Calculated properties

Q: What does HSE06 give for a defect pair of O-site N and Zn-site Na in wurtzite zinc(II) oxide (P6_3mc) (charge +2, spin 1, about C1 symmetry, nucleus: Na with 3 O at 2.13 to 2.21 Å and 1 N at 2.77 Å, part of the defect, 2.77 Å from the atom with the most spin)?
A: The quadrupole coupling eQVzz/h of ²³Na is -6.59 MHz, the field-gradient asymmetry η is 0.47, the net spin on the atom (in its Voronoi cell) is 0.006 electrons, the net s spin on the atom (in its PAW sphere) is 0.001 electrons and the net p spin on the atom (in its PAW sphere) is 0.001 electrons.

Task: estimate the PBEsol on HSE06 geometries result for Ga-site Na in zinc-blende gallium(III) arsenide (charge -1, spin 1/2, about C3v symmetry, nucleus: Na with 4 As at 2.65 to 2.68 Å, part of the defect, 2.68 Å from the atom with the most spin).
Answer: quadrupole coupling eQVzz/h of ²³Na 0.32 MHz and net spin on the atom (in its Voronoi cell) 0.051 electrons